Calculated properties

With GGA-PBEsol, we obtain for Mg₃CdSe₄ (R3̄m) a directionally averaged long-wavelength refractive index of 2.771.
Calculations on GaAl₄P₅ (I4̄) with GGA-PBEsol yield a directionally averaged long-wavelength refractive index of 2.955.
Calculations on wurtzite gallium nitride (P6₃mc) with GGA-PBEsol yield a directionally averaged long-wavelength refractive index of 2.430 and an optical birefringence (extraordinary minus ordinary) of 0.036. In the lab, it shows a refractive index of 2.4 (hexagonal).
Calculations on CsLi₂TeBr (I4mm) with GGA-PBEsol yield a directionally averaged long-wavelength refractive index of 1.990 and an optical birefringence (extraordinary minus ordinary) of -0.057.
Calculations on LiNbO3-type magnesium titanate (R3c) with GGA-PBEsol yield a directionally averaged long-wavelength refractive index of 2.271 and an optical birefringence (extraordinary minus ordinary) of -0.110. Experimentally, MgTiO3 (geikielite (hexagonal), R-3) has a refractive index of 2.19 (mean index).
Calculations on Na₂BaS₂ (P3̄m1) with GGA-PBEsol yield a directionally averaged long-wavelength refractive index of 2.043 and an optical birefringence (extraordinary minus ordinary) of -0.057.
Calculations on BeZn₃S₄ (P3m1) with GGA-PBEsol yield a directionally averaged long-wavelength refractive index of 2.419 and an optical birefringence (extraordinary minus ordinary) of 0.049.
Calculations on KLi₆AsO₆ (R3̄m) with GGA-PBEsol yield a directionally averaged long-wavelength refractive index of 1.816 and an optical birefringence (extraordinary minus ordinary) of 0.004.
Calculations on Sr₂Sn₄TeS₅ (C2) with r²SCAN (remark: doubtful) yield a directionally averaged long-wavelength refractive index of 3.246.
With GGA-PBEsol, we obtain for KLiO (P4/nmm) a directionally averaged long-wavelength refractive index of 1.794 and an optical birefringence (extraordinary minus ordinary) of 0.019.
Calculations on Cs₂RbRhF₆ (R3̄) ([112̄0], [0001] shear strain component = +0.75%) with r²SCAN yield a directionally averaged long-wavelength refractive index of 1.552.
With GGA-PBEsol, we obtain for MgZn₂WN₄ (I4̄2m) a directionally averaged long-wavelength refractive index of 2.534 and an optical birefringence (extraordinary minus ordinary) of 0.189.
Calculations on Cs2HgPo2 (C2/m) (+1.5% uniaxial strain along [001], other dimensions held) with GGA-PBEsol (remark: doubtful) yield a directionally averaged long-wavelength refractive index of 2.436.
Calculations on La₄Y₂O₉ (P3̄m1) with GGA-PBEsol yield a directionally averaged long-wavelength refractive index of 2.187 and an optical birefringence (extraordinary minus ordinary) of -0.029.
Calculations on Ba₄SbI₅ (C2/m) with r²SCAN yield a directionally averaged long-wavelength refractive index of 1.976.
With GGA-PBEsol, we obtain for KAlC2O6 (R-3) a directionally averaged long-wavelength refractive index of 1.614 and an optical birefringence (extraordinary minus ordinary) of -0.194.